compound; symmetry; case; functional; result
Mg₇Zn; P6̄m2; neutral zinc vacancy, 48-atom simulation cell, Zn-rich chemical potentials; SevenNet-0 (machine-learned potential); energy of formation 0.65 eV
Sr2PbZr3F18; Immm; -; r2SCAN; enthalpy of formation -3.91 eV atom⁻¹